Simulation summary

Calculations on Y<sub>2</sub>Sc<sub>2</sub>O<sub>6</sub>H<sub>2</sub>Se in R-3m, rhombohedral with vdW-DF-cx yield an average volume per atom of 12 Å^3/atom.
With DFT-HSE06, we obtain for rhombohedral Sr<sub>4</sub>YBi<sub>2</sub>AlO<sub>12</sub> in R-3 a theoretical E<sub>g</sub> of 3.1 eV.
Calculations on RbBaBiF6 in P3 with r²SCAN+U yield a shear modulus of elasticity of 21 GPa and an elastic modulus (E) of 56 GPa.
Calculations on molybdenum phosphide in P-6m2, hexagonal with DFT-r2SCAN yield a D<sub>calc</sub> of 7.31 g/cm^3, an energy relative to competing phases of -114 meV/atom, an atomisation energy per atom of 5.22 eV/atom and a D(E<sub>F</sub>) of 0.37 per eV per atom. In experiments on it, the density is 7.34 g/cm³.